DFT results

Compound  Symmetry  Functional  Formation energy [eV per atom]
rhombohedral Na4NdHo3Te8  R-3m, no. 166  r2SCAN+rVV10  -1.56
trigonal PbCoPtO6  P-31c, no. 163  r2SCAN+U  -0.89
CdGeI4  C2/m  r2SCAN+rVV10  -0.50
tetragonal Na2BeSiSe4  I-4, no. 82  r2SCAN  -0.97
tetragonal CoRh6Pt  P4/mmm, no. 123  r2SCAN  0.00
orthorhombic Sc12Co5Sb  Immm, no. 71  r2SCAN  -0.32
orthorhombic NbMoCo6  Pmm2, no. 25  r2SCAN  0.05
rhombohedral Ba2Be2PuO6  R-3m, no. 166  r2SCAN  -3.08
orthorhombic Na2TmReN4  Pmn21, no. 31  r2SCAN  -0.83
orthorhombic CoP3O9  Pccn, no. 56  r2SCAN+U  -2.15
hexagonal La3CoSiS7  P63, no. 173  r2SCAN  -1.85
monoclinic La6Mg2Ag  C2/m, no. 12  r2SCAN  -0.05
TbPt2Sn  P63/mmc  r2SCAN  -1.09
Sr2Cd(BO3)2  C2/m  r2SCAN  -2.71
monoclinic MnPd2Te3  C2/m, no. 12  r2SCAN  -0.32
orthorhombic NiFe2Te2  Ibam, no. 72  r2SCAN+rVV10  -0.09